With PBEsol ΔSCF on r2SCAN+rVV10 geometries, we obtain for a surface Rh atom (bonded to 9 Rh, and to Cl of the adsorbate; level with the adsorbate-free surface's top heavy atom; one of 3 alike) beside the adsorbed product of the step MoO2Cl2 → MoO2Cl* + Cl* on uncovered (111) face of rhodium (adsorbate coverage of 1.01 per nm²) (remark: its lab check passed, but had no case like this; the product may have lower forms) a Rh 3d5/2 core-level binding energy (CLBE, Fermi-level reference, aligned to one measured peak) of 306.89 eV and a Rh 3d5/2 binding energy shift relative to the substrate peak of -0.33 eV.